Computed values

Crystal, Symmetry, Method, Magnetic moment [Bohr magnetons per atom]
TiPt2Cu, "I4/mmm, #139", DFT (r2SCAN), 0.00
CsCuHfSe3, "Cmcm, #63", DFT (r2SCAN), 0.00
BiCdSe2Br, "Pnma, #62", HSE06+D3, 0.00
LuNiSn4, "Cmmm, #65", DFT (r2SCAN), 0.00
Sr2Rh12As7, P-6, DFT (r2SCAN), 0.00
CdSe, "P3221, #154", DFT (r2SCAN), 0.00
ZnAlSbTe, Pmn21, DFT (r2SCAN), 0.00
K2NaGaAs2, "Ibam, #72", DFT (r2SCAN), 0.00
CaZnO2, "Pnma, #62", DFT (r2SCAN), 0.00
MgRhP, "P63/mmc, #194", r2SCAN+rVV10, 0.00
Ta6O, "C2/m, #12", DFT (r2SCAN), 0.00
K3Tl4Te4, "Immm, #71", DFT (r2SCAN), 0.00
MgCoPt6O12, "Pmmm, #47", r2SCAN+U, 0.00
LaIr2As2, "P4/nmm, #129", DFT (r2SCAN), 0.00
Ba7Pt5, "C2/m, #12", DFT (r2SCAN), 0.00
β-Ag3VO4, -, DFT (r2SCAN), 0.00
In2AlN3, "Cmc21, #36", DFT (r2SCAN), 0.00
Ba3ZnNb2O9, P-3m1, DFT (r2SCAN), 0.00
Sb2O3, Pccn, HSE06+D3, 0.00
Ba2GdMoO6, C2/m, r2SCAN+U, 0.00
W3TeO12, "P1, #1", DFT (r2SCAN), 0.00
Pb2AsI, "R-3m, #166", r2SCAN+rVV10, 0.00
Sc5Ge4, "Cmce, #64", DFT (r2SCAN), 0.00
willemite-type Zn2GeO4, -, DFT (r2SCAN), 0.00